First-principles data

## Al2Ga6Te3Se3S2 [Pm]
PET-OMAD-S+D3(BJ) (machine-learned potential) results
volume per atom: 24 Å³ per atom

## Al8 Ba1 Ca1 [Cmmm], cesium on the barium site (CsBa), site fraction 1/4
WC results
average DOS within approximately ±0.4 eV of the Fermi level: 0.290 states/eV per atom

## A15 Nb3Ge [Pm-3n], W substituting for Nb, 1 in 24
r2SCAN+rVV10 results
energy of substitution: 0.4 eV

## GeSi2N4 [Imma], O substituting for N (next to 1 Ge and 3 Si), 1 in 16
DFT-PBEsol results
energy of substitution: -0.8 eV